Simulation summary

PBEsol predicts that triclinic SnPbSi8Ge8C2 (P1) has an energy of mixing from SnSi4Ge4C and PbSi4Ge4C in the Cm structure of 0.727 meV/atom.